First-principles data

Crystal; Symmetry; System; Theory; Remark; Result
Rh5Pt; P4/mmm; constrained to the Pd5Pt lattice; DFT-r2SCAN; -; "average nearest-neighbor distance ⟨dNN⟩ 2.735 Å; average distance from the Rh site to its 12 nearest neighbors 2.759 Å"
CuHg2InTeS3; P1; constrained to the CuHg2GaTeS3 lattice; DFT-r2SCAN; -; "average nearest-neighbor distance ⟨dNN⟩ 2.377 Å; average distance from the In site to its 4 nearest neighbors 2.532 Å"
AgAlS2; P3m1; +3.38% shear strain between [0001] and [11-20]; DFT-HSE06; -; "average nearest-neighbor distance ⟨dNN⟩ 2.407 Å; shortest Al–neighbor distance in the first coordination shell 2.369 Å; longest Al–neighbour distance in the first coordination sphere 2.464 Å"
cadmium germanium diphosphide chalcopyrite; -; under uniaxial strain of -1.5% in the [001] direction, other dimensions fixed; DFT-HSE06; -; "average nearest-neighbor distance ⟨dNN⟩ 2.383 Å; shortest Cd–neighbor distance in the first coordination shell 2.556 Å; longest Cd–neighbour distance in the first coordination sphere 2.556 Å"
NaSrSb; F-43m; constrained to the NaSrAs lattice; DFT-r2SCAN; -; "average nearest-neighbor distance ⟨dNN⟩ 3.117 Å; average distance from the Sb site to its 8 nearest neighbors 3.117 Å"
GaAl2As3; C222; constrained to the GaAl2P3 lattice; DFT-r2SCAN; -; "average nearest-neighbor distance ⟨dNN⟩ 2.366 Å; average distance from the As site to its 4 nearest neighbors 2.367 Å"
BaGeAs2O8; C2/m; -3% biaxial strain in the (001) plane; DFT-r2SCAN; doubtful: two programs disagree under PBEsol; average nearest-neighbor distance ⟨dNN⟩ 1.778 Å
SrAl2P2; P63/mmc; constrained to the SrAl2As2 lattice; DFT-r2SCAN; -; "average nearest-neighbor distance ⟨dNN⟩ 2.646 Å; average distance from the P site to its 3 nearest neighbors 2.522 Å"